trigonal Hf8TlIn2PbB6N2 in P3m1
functional: DFT-r2SCAN
net spin moment: 0.00 μB/atom

rhombohedral GaAlO3 in R32
functional: DFT-HSE06
total (electronic + ionic) dielectric constant: 12.2

tetragonal Ti3Ni2Pt6Cu in P4/mmm
functional: DFT-r2SCAN
elastic shear modulus: 98 GPa
tensile modulus: 259 GPa

tetragonal Cu2MgSiTe4 (001) in I-42m
functional: r2SCAN+rVV10
surface energy γ: 0.45 J/m2

tetragonal K8OsTa7O23N in P4mm
functional: DFT-r2SCAN
net spin moment: 0.00 μB/atom

LaPt3 in Pm-3m, (210) surface
functional: DFT-r2SCAN
work function: 3.64 eV

trigonal Zn2In2Se5 in P3m1
functional: r2SCAN+U+rVV10
elastic shear modulus: 19 GPa
tensile modulus: 51 GPa

LiCa2IO6 in R-3
functional: DFT-HSE06
computed lowest direct bandgap: 5.21 eV
computed band gap with SOC: 5.04 eV

hexagonal Ti2BO in P-6m2
functional: DFT-r2SCAN
net spin moment: 0.00 μB/atom

Sr2MgCl6 in P-3
functional: r2SCAN+rVV10
decomposition energy (negative if stable): 40 meV per atom

cubic TaFeAs (331) in F-43m, spin-unpolarized
functional: DFT-r2SCAN
remark: may be polar
surface energy γ: 2.47 J/m2

triclinic Hf31RuO64 in P1
functional: DFT-HSE06
computed band gap with SOC: 2.41 eV